DFT results

formula & system & functional & remark & ΔE$_{vac}$ (P+ surface minus P− surface) [eV] \\
\hline
slab model of the orthorhombic Pca21 ZrO$_2$ (101) surface (free-standing, 8 cation layers) & polar axis [001], HF-covered surfaces (3 HF/37 Å² each) & LDA on r²SCAN+rVV10 geometries & not checked against measurements; it may have no barrier to the lower form; sensitive to the arrangement of H; only metastable & -2.04 \\
a free-standing (001) film of 6 cation layers cut from polar orthorhombic (Pca21) Hf0.5Zr0.5O2 & polar axis c, Hf and Zr in alternate planes, with 1 × (NH2⁻ added on the positive face and H⁺ added on the negative face) per 26 Å² cell & r²SCAN+rVV10 & not checked against measurements; sensitive to the arrangement of H & -1.24 \\
slab model of the orthorhombic Pca21 HfO$_2$ (011) surface (free-standing, 8 cation layers) & P ∥ c, 1 H$_2$O(ads) per face and 1 H⁺ transferred (+ face → − face) per 37 Å² cell & r²SCAN on r²SCAN+rVV10 geometries & not checked against measurements; sensitive to the arrangement of H & 0.35 \\